Simulation summary

At the MACE-MPA-0 (machine-learned potential) level, V2MnCo (space group P4/mmm) shows a shear modulus (Hill average) of 63.71 GPa, a Young's modulus (Hill average) of 172.6 GPa, an elastic constant C11 of 285.5 GPa, an elastic constant C12 of 169.3 GPa, an elastic constant C13 of 160.3 GPa and an elastic constant C33 of 240.4 GPa.
According to MACE-MPA-0 (machine-learned potential), SrZrNb2O8 (space group C2) has a shear modulus (Hill average) of 36.41 GPa and a Young's modulus (Hill average) of 99.25 GPa.
According to PET-MAD-S 1.6 (machine-learned potential), LaYSi (space group I4/mmm) has a shear modulus (Hill average) of 27.68 GPa, a Young's modulus (Hill average) of 73.21 GPa, an elastic constant C11 of 103.9 GPa, an elastic constant C12 of 54.26 GPa, an elastic constant C13 of 45.84 GPa and an elastic constant C33 of 118.6 GPa.
At the PET-OMat-S (machine-learned potential) level, ordered In0.25Ga0.25Al0.5P0.75As0.25 (space group Pmm2) shows a shear modulus (Hill average) of 39.89 GPa, a Young's modulus (Hill average) of 100.7 GPa and an energy of mixing from Ga2Al2P3As and In2Al2P3As in the Pmm2 structure of -0.469 meV/atom.
According to PET-OMAD-S (machine-learned potential), HfNbAlC (space group P-3m1) has a shear modulus (Hill average) of 95.36 GPa, a Young's modulus (Hill average) of 233.9 GPa, an elastic constant C11 of 258.6 GPa, an elastic constant C12 of 75.65 GPa, an elastic constant C13 of 90.57 GPa and an elastic constant C33 of 251.8 GPa.
At the PET-MAD-S 1.6 (machine-learned potential) level, CuAg3 (space group Pm-3m) shows a shear modulus (Hill average) of 45.35 GPa, a Young's modulus (Hill average) of 117.6 GPa, an energy of mixing from Ag and Cu in the Fm-3m structure of 88.07 meV/atom, a Poisson's ratio (Hill average) of 0.297, a longitudinal speed of sound in a polycrystal of 3.948 km/s and a transverse speed of sound in a polycrystal of 2.123 km/s.
At the EAM (force field) level, Ta2WMo2 (space group Fmmm) shows a shear modulus (Hill average) of 100.3 GPa, a Young's modulus (Hill average) of 264.7 GPa, a Poisson's ratio (Hill average) of 0.320, a longitudinal speed of sound in a polycrystal of 5.061 km/s, a transverse speed of sound in a polycrystal of 2.603 km/s and an elastic Debye temperature of 340.5 K.
At the PET-MAD-S 1.6+D3(BJ) (machine-learned potential) level, luzonite-type In0.25Ga0.75P shows a shear modulus (Hill average) of 44.57 GPa, a Young's modulus (Hill average) of 112.3 GPa, an energy of mixing from InP and GaP in the F-43m structure of 23.05 meV/atom, a Poisson's ratio (Hill average) of 0.259, a Vickers hardness (empirical estimate) of 6.731 GPa and a longitudinal speed of sound in a polycrystal of 5.597 km/s.